## amorphous SiOCN containing 11 atomic percent hydrogen (modeled as Si40O40N18C10H14), reaction Si-O + NH3 → Si-NH2 + H-O of one molecule with one Si-O bond, attack at Si bearing 2 O and 2 N, leaving O 2-fold coordinated by Si with a 134° bond angle, one 1.65 Å bond chosen for low TS and product energies
transition-state theory on r2SCAN+rVV10 results
remark: not checked against measurements; the glass is a bond-switching model; may be several orders of magnitude too high; no tunnelling or back reaction
decadic logarithm of the rate coefficient in s⁻¹ for a molecule in the site neighbouring the bond at 25 °C: -4.9
log₁₀ of the pseudo-first-order rate constant per bond in s⁻¹, in equilibrium with gas at 1 bar and 25 °C: -4.9

## out-diffusion of carbon at the (110) face of molybdenum, 1.8 C/nm², most stable site at 2.15–4.3 Å depth → most stable site at depth ≤ 2.15 Å
RPBE + harmonic transition-state theory on rescaled rev-vdW-DF2 geometries and vibrations results
decimal logarithm of the rate constant k in reciprocal seconds at 200 °C: -2.5
decimal logarithm of the rate constant k in reciprocal seconds at 300 °C: 0.2
decimal logarithm of the rate constant k in reciprocal seconds at 400 °C: 2.2

## outward diffusion of C at the Si-terminated CoSi2(111) surface, 2.0 C atoms/nm², from its most stable site up to 2.58 Å deep to that on the surface
r2SCAN+rVV10 + harmonic transition-state theory on rescaled rev-vdW-DF2 geometries and vibrations results
remark: not checked against measurements; the thin clean slab is slightly more stable with its upper planes slid
decimal logarithm of the rate constant k in reciprocal seconds at 200 °C: 10.1
decimal logarithm of the rate constant k in reciprocal seconds at 300 °C: 10.6
decimal logarithm of the rate constant k in reciprocal seconds at 400 °C: 11.0

## near-surface diffusion of O deeper into Al/Sc-terminated Al3Sc(111), most weakly bound atom of a 4.6 atoms/nm² O adlayer (4 per cell), the rest remaining adsorbed, from its most stable subsurface site within 2.15 Å of the surface to its most stable site at a depth of 2.15–4.3 Å
r2SCAN+rVV10 + harmonic transition-state theory on rescaled rev-vdW-DF2 geometries and vibrations results
remark: not checked against measurements; a lower route may have been missed
decimal logarithm of the rate constant k in reciprocal seconds at 200 °C: -0.1
decimal logarithm of the rate constant k in reciprocal seconds at 300 °C: 2.2
decimal logarithm of the rate constant k in reciprocal seconds at 400 °C: 3.8

## inward hopping of H at the Cu (100) facet, θ_H = 1.7 atoms/nm², lowest subsurface minimum ≤ 2.15 Å deep → lowest minimum 2.15–4.3 Å deep, tunneling excluded
r2SCAN+rVV10 + harmonic transition-state theory on rescaled rev-vdW-DF2 geometries and vibrations results
decimal logarithm of the rate constant k in reciprocal seconds at 200 °C: 9.5
decimal logarithm of the rate constant k in reciprocal seconds at 300 °C: 10.1
decimal logarithm of the rate constant k in reciprocal seconds at 400 °C: 10.5

## gas-phase reaction Al(N(CH3)2)2Cp → AlH(N(CH3)2)Cp + CH3NCH2
transition-state theory on PBE0-D3(BJ) with Lindemann falloff results
remark: the same calculation in ωB97M-V missed its lab check on main-group rates
log10 of the rate coefficient in s⁻¹ at 300 °C with N2 as bath gas at 100 Pa: -2.6

## gas-phase reaction SiH3OCH(CH2N(CH3)2)(CH3) → Hdmap + SiH2, Hdmap: 1-dimethylamino-2-propanol
transition-state theory on CCSD(T)//PBE0-D3(BJ) with Lindemann falloff results
remark: the same calculation in ωB97M-V missed its lab check on main-group rates; the saddle lies below the separated products
log10 of the rate coefficient in s⁻¹ at 300 °C with N2 as bath gas at 100 Pa: -11.5

## inward hopping of F at the Si termination of C54-TiSi2(111), axes a < b < c, the most weakly bound atom of an adsorbed layer of 10.3 F atoms/nm² (7 per cell), with the others left on the surface, from its most stable site on the surface to that up to 2.15 Å deep
BEEF-vdW + harmonic transition-state theory on rescaled rev-vdW-DF2 geometries and vibrations results
remark: not checked against measurements; the clean surface is partly reconstructed; the layer reconstructs the surface, and other reconstructions may be lower; a whole plane shifted sideways, so it may depend on the slab's size; the saddle leads to a state with a displaced host atom
decimal logarithm of the rate constant k in reciprocal seconds at 200 °C: -32.5
decimal logarithm of the rate constant k in reciprocal seconds at 300 °C: -24.5
decimal logarithm of the rate constant k in reciprocal seconds at 400 °C: -19.0